Computed values

r2SCAN+rVV10 predicts that a Fm3̄m Co(100)/R3̄c InF₃(101̄4) stack, fit 2 has a minimum atom–atom distance between film and substrate of 2.01 Å and a dipole potential step across the interface of -3.10 eV.
r2SCAN+rVV10 predicts that a Fm3̄m BaSe(100)/Ia3̄ Lu₂O₃(100) stack has a work of separation W_sep of 1.32 J/m², a minimum atom–atom distance between film and substrate of 2.49 Å and a dipole potential step across the interface of 0.938 eV.
r2SCAN+rVV10 with HSE06 band edges predicts that a Pm3̄m FeCo(110) contact on Fd3̄m Mg₂GeO₄(110) (remark: this method failed a lab check: a barrier's change between two metals on one substrate) has a Schottky barrier to the conduction band of 2.16 eV and a Schottky barrier to the valence band of 3.09 eV.
GGA-PBEsol gives Ca2MgTeO6 in P21/c a crystal density of 4.67 g/cm^3 and an E_compound − E_competing phases of -16 meV/atom.
r²SCAN predicts that HoB₃ in Pmc2₁, No. 26 has a crystal density of 7.57 g/cm^3, an E_compound − E_competing phases of 53 meV/atom and a density of states at the Fermi level of 0.14 per eV per atom.
HSE06 + SOC gives the junction between HgCdTe (68.75% Hg) and Hg₀.₃₇₅Zn₀.₁₈₇₅Cd₀.₄₃₇₅Se₀.₁₂₅Te₀.₈₇₅, (001) orientation, at the in-plane lattice constant of CdTe a conduction band lineup (Hg₀.₃₇₅Zn₀.₁₈₇₅Cd₀.₄₃₇₅Se₀.₁₂₅Te₀.₈₇₅ measured from Hg₀.₆₈₇₅Cd₀.₃₁₂₅Te) of 0.313 eV, a valence band lineup (Hg₀.₆₈₇₅Cd₀.₃₁₂₅Te measured from Hg₀.₃₇₅Zn₀.₁₈₇₅Cd₀.₄₃₇₅Se₀.₁₂₅Te₀.₈₇₅) of 0.127 eV, a calculated bandgap of Hg₀.₆₈₇₅Cd₀.₃₁₂₅Te of 0.105 eV and a calculated bandgap of Hg₀.₃₇₅Zn₀.₁₈₇₅Cd₀.₄₃₇₅Se₀.₁₂₅Te₀.₈₇₅ of 0.546 eV.
r2SCAN+rVV10 with HSE06 band edges predicts that a Fm3̄m CaO(100)/Ia3̄ Lu₂O₃(100) stack has a valence band lineup (CaO measured from Lu₂O₃) of 0.175 eV and a conduction band lineup (CaO measured from Lu₂O₃) of -0.229 eV.
r2SCAN+rVV10 with HSE06 band edges gives a Fm3̄m LiH(100)/P4mm BaTiO₃(100) stack a valence band lineup (LiH measured from BaTiO₃) of 1.82 eV and a conduction band lineup (LiH measured from BaTiO₃) of 2.50 eV.
r2SCAN+rVV10 with HSE06 band edges gives an Im3̄m Mo(110) contact on R3m Ga₃PO₇(112̄0) (remark: this method failed a lab check: a barrier's change between two metals on one substrate) a Schottky barrier to the conduction band of 1.05 eV and a Schottky barrier to the valence band of 4.41 eV.
r2SCAN+rVV10 with HSE06 band edges predicts that a Pnma GdAlO₃(110)/Cmce Bi₂TeO₆(110) stack (remark: 4f levels left out) has a valence band lineup (GdAlO₃ measured from Bi₂TeO₆) of -0.164 eV and a conduction band lineup (GdAlO₃ measured from Bi₂TeO₆) of 3.71 eV.
r2SCAN+rVV10 with HSE06 band edges predicts that a R3̄m PdCoO₂(0001) contact on P6₃mc AlN(112̄0) (remark: this method failed a lab check: a barrier's change between two metals on one substrate) has a Schottky barrier to the conduction band of 3.65 eV and a Schottky barrier to the valence band of 2.00 eV.
r2SCAN+rVV10 predicts that Pm-3m FeCo(110) on Fm-3m CaF2(110) has a minimum atom–atom distance between film and substrate of 2.28 Å and a dipole potential step across the interface of 2.54 eV.
r2SCAN+rVV10 predicts that P-3m1 MgO2H2(0001) on P-3m1 CaZn2As2(0001) has a work of separation W_sep of 0.365 J/m², a minimum atom–atom distance between film and substrate of 2.46 Å and a dipole potential step across the interface of -1.05 eV.
r2SCAN+rVV10 with HSE06 band edges gives a Fm3̄m RbCl(100)/F4̄3m ZnTe(110) stack a valence band lineup (RbCl measured from ZnTe) of -2.62 eV and a conduction band lineup (RbCl measured from ZnTe) of 1.64 eV.
r2SCAN+rVV10 gives a P4₂/mnm RuO₂(110)/P4mm PbTiO₃(100) stack (remark: this method failed a lab check: work of separation) a work of separation W_sep of 1.47 J/m².
r2SCAN+rVV10 gives a Fm3̄m K₂S(110)/R3̄m RbHoSe₂(0001) stack, fit 2 a work of separation W_sep of 0.505 J/m², a minimum atom–atom distance between film and substrate of 3.01 Å and a dipole potential step across the interface of 1.87 eV.